Simulation summary

Formula & Space group & Case & Method & Remark & Result \\
\hline
TaWC₂ (tantalum tungsten carbide) & P4/mmm & (001)-plane biaxial strain: -1.2% & r²SCAN & doubtful & energy relative to the unstrained cell 8.980 meV/atom \\
BaPbZr₂O₆ (barium lead zirconium oxide) & P4/mmm & uniaxial ε_[110] = -4.5%, ε⊥ = 0 & PET-OMAD-S (machine-learned potential) & - & energy relative to the unstrained cell 26.28 meV/atom; uniaxial stress, positive in tension -13.58 GPa \\
Mg₂Pb₃Se₅ (magnesium lead selenide) & I4/mmm & -1.6% [100] uniaxial strain & PET-OMat-S (machine-learned potential) & - & energy relative to the unstrained cell 1.160 meV/atom; uniaxial stress, positive in tension -0.869 GPa \\
BiSb3Se3Te3 & R3m & +0.8% uniaxial strain along [100] & PBE+D3 & - & energy relative to the unstrained cell 0.398 meV/atom; uniaxial stress, positive in tension 0.510 GPa \\